First-principles data

formula & method & E_bind [eV] & log₁₀(ΔVth/mV) & log10 gate leakage (A/cm^2) & log10 RTS noise [µV] \\
\hline
three-coordinate F in the HfO₂ layer of a HfO₂ (3 nm)/SiO₂ (1.45 nm) gate stack with an interface dipole of +0.25 V & VASP (PBEsol, Makov-Payne) & 0.000 & -0.546 & -4.51 & 2.23 \\